Within r²SCAN, SnTiSb (Fddd, orthorhombic) is found to have an energy of formation of -0.3 eV per atom.

Within r²SCAN, Cs2CuAgC4 (I4/mmm) is found to have an energy of formation of 0.3 eV per atom.

Within r²SCAN, NaPH$_{2}$ (P4$_{2}$/mnm, tetragonal) is found to have an energy of formation of -0.2 eV per atom.

Within r²SCAN, La3Ni2Si2B12 (I4/mmm) is found to have an energy of formation of -0.7 eV per atom.

Within GGA-PBE, B2 AgMg is found to have an energy of formation of -0.3 eV per atom. Experiment gives it a formation enthalpy of -9.2 kcal/mol, or -0.199 eV/atom (298 K).

Within PBE+D3, Si$_{2}$N$_{2}$H$_{3}$Cl$_{13}$ (P1, triclinic) is found to have an energy of formation of -0.7 eV per atom.

Within r²SCAN, GaCuLaSrO$_{5}$ (Cm, monoclinic) is found to have an energy of formation of -2.5 eV per atom.

V$_{3}$MgO$_{4}$ (P4/mmm, tetragonal) was studied in r2SCAN+U, where its energy of formation equals -2.3 eV per atom.